crystal; space group; functional; shear modulus [GPa]; Young's modulus [GPa]; experiment
Li2ZnGeSe2S2; C2; r²SCAN+rVV10; 20; 52; -
Ca3(PO4)2; P-1; DFT (r2SCAN); 36; 93; Ca3(PO4)2 (hexagonal, R3c): Young's modulus 100 GPa (ceramic)
HfTaB4; Cmcm; DFT (r2SCAN); 234; 552; -
NiZn3; P63/mmc; DFT (r2SCAN); 48; 129; -
ordered NiGe0.25Si1.75; P-43m; DFT (r2SCAN); 54; 146; -
Ni3Ga2Ge; P-6m2; DFT (r2SCAN); 76; 195; -
Y3N2F2; R-3m; r²SCAN+rVV10; 84; 209; -
Ga2S3; I-4; r²SCAN+rVV10; 26; 64; -